DFT results

At the HSE06 on r2SCAN+rVV10 geometries level, a vacuum-separated HfO2 (111) slab containing 3 cation planes and constructed from the non-centrosymmetric orthorhombic structure (space group Pca2_1) (polarization along c, 1 F⁻ adsorbed on the positive surface and 1 O replaced by F on the negative surface per 45 Å² cell) (remark: this method missed its lab check; the k-mesh can miss a band edge) shows an ionization energy from the bulk VBM at the positive polar surface of 8.68 eV and an IP (bulk VBM, P⁻ surface) of 8.08 eV.

According to DFT (PBEsol), a single molybdenum adatom on the (110) surface of body-centered cubic molybdenum (ideal, unreconstructed surface) (remark: the same calculation in r2SCAN missed its lab check) has a migration energy along [001] of 0.60 eV, an E_act for diffusion along [001] (formation energy + hopping barrier) of 1.88 eV, an energy barrier to migration at right angles to [001] of 0.60 eV and a defect formation energy plus migration barrier across [001] of 1.88 eV.

According to DD-PBE0 on r2SCAN geometries, a single Al atom inserted into an amorphous SiCN:H network with 39 at.% H (midgap Fermi level) (remark: not checked against measurements; the glass is a bond-switching model) has a most stable charge state of 1 e.

According to DFT (PBEsol), a substitutional N impurity at the O site (N(O)) in bixbyite In2O3 (No. 206) (net charge +3 e, 2 unpaired e⁻, N relaxed away from the ideal site) has a d(N–O) for the nearest O atom among the neighbours of N and of its original site of 1.28 angstrom, a d(N–In) for the nearest In atom among the neighbours of N and of its original site of 2.27 angstrom, a d(N–In) for the 2nd closest In neighboring N or its starting site of 2.55 angstrom, a 3rd shortest N–In distance, counting neighbors of N and of its unrelaxed position of 2.59 angstrom and a nitrogen–indium separation for the 4th closest In in the combined coordination environment of N and its unrelaxed site of 3.26 angstrom.

According to DFT (PBEsol), the perovskite modification of LaLuO3 (sp. gr. Pnma, zero external stress) (remark: not checked against measurements) has a min. optical phonon freq. at Γ (20 atoms/cell, no NAC) of 77 cm-1 and a highest optical phonon frequency at q = 0 (20-atom cell, no non-analytical correction) of 638 cm-1.

At the rev-vdW-DF2 level, the surface reaction RuCl(CO)(a) → RuCl(a) + CO(a) on Al-terminated RuAl(100) with I preadsorbed at 5.6 atoms nm⁻² (surface cell area 1.07 nm²) (remark: this method puts whole depositions too far uphill; the surface itself rearranges) shows a reaction energy at infinite separation of the adsorbed species of 0.97 eV.

According to DFT (r2SCAN), (111) cleavage with H occupying interstitial sites on the fracture plane in cubic Si (No. 227) (1.95 H atoms/nm² (1 per 4 primitive surface cells), charge-neutral supercell, cleaved between atomic layers 2.36 Å apart) (remark: may be of another magnetic state) has a largest magnetic moment on any atom after rigid separation by 2.2 Å of 0.24 μB and a maximum atomic moment m_max in the large-separation limit of rigid cleavage of 0.26 μB.

According to r2SCAN+rVV10, the band of the antisymmetric C-H stretch of CH3 bonded to Si (2 modes per cell) at the reacting site after the step O-H* + SiMe2(NMe2)2 → O-SiMe(NMe2)2* + CH4 on low-cristobalite SiO2(101) (single-silanol coverage: 4.9 nm⁻²) (cell area 1.6 nm²) (remark: such values missed their lab check in r2SCAN+rVV10; the product may have lower forms) has an intensity-weighted band center in the harmonic approximation of 3097 cm-1, a 0→1 transition wavenumber (Morse oscillator estimate) of 2971 cm-1 and a harmonic wavenumber after deuteration (H → D) of 2291 cm-1.

At the optB88-vdW//rev-vdW-DF2 level, BHF on Rh(211) (remark: the same calculation in rev-vdW-DF2 missed its lab check; some starts fell apart, so it may be short-lived) shows a formation energy taking BH3(g), HF(g) and H2(g) as reference states of -2.44 eV.

At the r2SCAN+rVV10 level, initially clean InP(110) with 8.2 adsorbed HCl molecules per nm² (1.47 nm² surface cell) (remark: a rebuilt layer, which a real surface needn't reach; from a provisional projection) shows a baseline mean ICOHP per surviving In–P back bond, prior to modification, surface In that goes on to bond 1 added Cl of -4.35 eV and a mean ICOHP of the intact In–P back bonds after modification, for surface In bonded to 1 added Cl of -4.64 eV.

According to RPBE ΔSCF on r2SCAN+rVV10 geometries, a surface Al atom (bonded to 6 Ni and 4 Al, and to F of the adsorbate; 0.1 Å above the adsorbate-free surface's top heavy atom) beside reacted WF6 (split into F5W (on Al and Ni) and F (on Al)) on bare NiAl(110) (coverage 1.08 per nm²) (remark: its lab check passed, but had no case like this; other products may be lower) has an Al 2p3/2 CLS relative to the substrate component of 0.41 eV.

According to LAK + Boltzmann transport with a constant mean free path, tetragonal Sc2BC2 (No. 139) (at the r2SCAN equilibrium geometry) (remark: the same calculation in r2SCAN missed its lab check; a component's sign depends on the scattering that is assumed) has an ordinary low-field Hall coefficient RH for B ∥ a at 295 K (negative for electrons) of 0.340 ×10⁻¹⁰ m³/C, an initial slope dρ_H/dB of the ordinary Hall resistivity at 295 K for B ∥ c (negative if electron-like) of -1.40 ×10⁻¹⁰ m³/C and an ordinary Hall effect (OHE) coefficient averaged over orientations at 295 K (weak field, negative for electrons) of -0.241 ×10⁻¹⁰ m³/C.

According to DFT (r2SCAN), Si impurity in the Σ7 (0001) twist GB of hcp Ru (most stable site, solute coverage of 1 atom per 1.33 nm²) has a minimum Si-Ru distance from the solute of 2.41 angstrom, a Bader charge of the silicon solute of 0.44 e and an atomic volume of the Si solute (Voronoi) of 13.9 Å^3.

According to transition-state theory on r2SCAN+rVV10, a single gold adatom on the (111) surface of TiN with a full monolayer of oxygen where the next nitrogen layer would be (remark: this method missed its lab check on barriers; the adatom is metastable, as it's lower once it enters or rearranges the surface; an idealized termination; the prefactor is assumed, and may be tenfold off; only a scale, as the barrier is under 3 kT) has a Γ_hop per path in the easiest direction at 100 °C of 6.5e+11 s⁻¹, a Γ_hop per path in the easiest direction at 250 °C of 1.8e+12 s⁻¹ and a Γ_hop per path in the easiest direction at 400 °C of 3.5e+12 s⁻¹.

According to harmonic transition-state theory on r2SCAN+rVV10//rev-vdW-DF2, the Langmuir–Hinshelwood step H2O* + O* → 2 OH* on the Si termination of NiSi2(111) (remark: the same calculation in rev-vdW-DF2 missed its lab check on barriers) has a base-10 logarithm of the per-site forward rate constant in s⁻¹ at 200 °C and unit coverages of 12.0, a base-10 logarithm of the per-site forward rate constant in s⁻¹ at 300 °C and unit coverages of 12.1, a base-10 logarithm of the per-site forward rate constant in s⁻¹ at 400 °C and unit coverages of 12.1 and a log10 kb (s⁻¹ per site, unit coverages) at 300 °C of -7.2.

According to rev-vdW-DF2//r2SCAN+rVV10, the reaction O-[C4H12NSi]* + MoCl5 → O-MoCl4* + [C4H12NSi]Cl* at a full inhibitor layer of bis(dimethylamino)dimethylsilane (bound by SiMe2(NMe2)2 + H* → SiC4H12N* + C2H7N; 2.0 per nm²) on amorphous TiO2 with 4.1 OH per nm² (1.46 nm² cell) (remark: not checked against measurements; one patch of a glass that a learned potential made) has a transition-state energy relative to the separated reactants of 0.31 eV and an energy of the adsorbed products relative to the separated reactants of -0.62 eV.

At the transition-state theory on CCSD(T)//PBE0-D3(BJ) level, the gas-phase reaction TaI5 + SiH4 → TaHI4 + SiH3I (remark: not checked against measurements) shows a log10 of the reaction frequency per molecule (s⁻¹) in 100 Pa of co-reactant at 200 °C of -4.9, a log10 of the reaction frequency per molecule (s⁻¹) in 100 Pa of co-reactant at 300 °C of -3.6 and a log10 of the reaction frequency per molecule (s⁻¹) in 100 Pa of co-reactant at 400 °C of -2.6.

According to r2SCAN ΔSCF on r2SCAN+rVV10 geometries, a surface O atom (bonded to H and 2 Al, and to Hf of the adsorbate; donating an H bond to O; 0.1 Å above the adsorbate-free surface's top heavy atom; one of 2 alike) beside the adsorbed product of the step O-H* + Hf(OtBu)4 → O-Hf(OtBu)3* + tBuOH on hydroxylated alpha-phase Al2O3 (0001) with 15.3 × 10¹⁴ bridging OH groups per cm² (at a coverage of 0.73/nm²) (remark: its lab check passed, but had no case like this; the product may have lower forms) has an O 1s BE (vs. E_vac of the adsorbate-free surface, one-point calibration to experiment) of 535.82 eV, an O 1s CLS relative to the substrate component of 1.58 eV, an O 1s initial-state shift vs. the substrate line of 1.14 eV and a final-state relaxation term in BE(O 1s) − BE(substrate O 1s) of 0.44 eV.

At the DFT-LDA level, polar orthorhombic (Pca21) Hf0.5Zr0.5O2 with uncompensated vacancies on 1.56% of the O sites ((001) film at -2% biaxial strain, one quasi-random Hf16Zr16O63 cell, uniform polarization reversal through the tetragonal structure) (remark: not checked against measurements) shows a ferroelectric switching barrier of 54.6 meV per formula unit, a total energy change on polarization reversal with the dopant configuration frozen of -0.2 meV per formula unit and a ½ΔP on switching, c-axis component of 62.8 μC/cm².

According to B2GP-PLYP-D3(BJ)//ωB97X-D3(BJ), the gas-phase dissociation GaEt2Cl → GaEt2 + Cl (remark: not checked against measurements) has a BDE(0 K) of 4.70 eV.

At the DD-r2SCAN level, a substitutional N impurity at the O site (N(O)) in rhombohedral LaAlO3 (most favourable atomic arrangement for each defect charge) (remark: rough, as the host's stress is far from linear; not checked against measurements) shows a pressure coefficient of ε(0/-1) − EV of 3 meV/GPa and a pressure coefficient of the energy separation from the (0/-1) level up to the CBM of -11 meV/GPa.

According to B2GP-PLYP-D3(BJ)//ωB97X-D3(BJ), the gas-phase dissociative ionization e⁻ + CH2I → CHI⁺ + H + 2 e⁻ (remark: not checked against measurements) has a minimum energy thermochemically required for the reaction at 0 K of 12.90 eV.

According to PBE0-D3(BJ), the gas-phase reaction AlMe3(NMe3) → AlMe3 + NMe3 has an Al-L bond length in the reactant (L = leaving ligand, bound through N) of 2.093 angstrom, a total Mayer-Wiberg bond order to the leaving ligand of 0.38, a compliance-based force constant of the bond that breaks of 97 N/m, a sum of Bader atomic charges over the leaving ligand in the reactant of 0.01 e and an electronic dissociation energy to frozen fragments of 152 kJ mol⁻¹.

According to ωB97X-D3(BJ), the transition state of the gas-phase oxidative addition Co(CO)2(NO) + CH4 → CoH(CH3)(CO)2(NO) (singlet path) (remark: spin-contaminated) has an imaginary frequency ν‡ (absolute value) of 99 cm-1, a Hirshfeld partial charge summed over the first reactant's atoms of 0.12 e and a magnitude of the net spin population on the first reactant's atoms of 0.01.